We ran SevenNet-0 (machine-learned potential) on MnZnMo2O8 (space group P-1) (superlattice period 2 + 2) and found that its bulk elastic modulus is 110 GPa. When SrCaIr2O6 (space group C2/m) (superlattice period 2 + 2) is calculated with SevenNet-l3i5 (machine-learned potential), the bulk elastic modulus is 149 GPa. When NbSeSH (space group P3m1) (superlattice period 3 + 3) is calculated with SevenNet-0+D3(BJ) (machine-learned potential), the bulk elastic modulus is 75 GPa. When La2Co2NiPt (space group Pmma) (1 + 1 superlattice) is calculated with PET-OMat-S (machine-learned potential), the bulk elastic modulus is 89 GPa. We ran MACE-MPA-0 (machine-learned potential) on Ta4AuGa (space group I422) and found that its bulk elastic modulus is 229 GPa. We ran PET-OMat-S (machine-learned potential) on Be8CoIrAl2 (space group P-4m2) (superlattice period 1 + 1) and found that its bulk elastic modulus is 170 GPa. We ran PBEsol on Rh2Ag (space group P-3m1) and found that its bulk elastic modulus is 213 GPa. We ran r2SCAN on Ca2Sn2AsP (space group P4mm) and found that its bulk elastic modulus is 49 GPa. When NiPtZn6 (space group P4/mmm) (superlattice period 1 + 1) is calculated with PET-OMat-S (machine-learned potential), the bulk elastic modulus is 119 GPa. When BiNbO4 (space group P2/c) is calculated with MACE-MPA-0 (machine-learned potential), the bulk elastic modulus is 116 GPa. We ran PBEsol on HfZrB4 (space group P6/mmm) (superlattice period 2 + 2) and found that its bulk elastic modulus is 256 GPa. When Ir2Sn2SeS (space group Pc) (2 + 2 superlattice) is calculated with PET-OMat-S (machine-learned potential), the bulk elastic modulus is 118 GPa. When B8 BaO is calculated with WC, the bulk elastic modulus is 80 GPa. In the lab, BaO (Fm-3m) shows a bulk modulus of 70.7 GPa (298 K, adiabatic). We ran PET-OMat-S (machine-learned potential) on CsRhS2 (space group R-3m) and found that its bulk elastic modulus is 60 GPa. When ScTiAu2 (space group Pmm2) (superlattice period 1 + 1) is calculated with PBEsol, the bulk elastic modulus is 128 GPa. When NbIrSi (space group F-43m) is calculated with r2SCAN, the bulk elastic modulus is 219 GPa.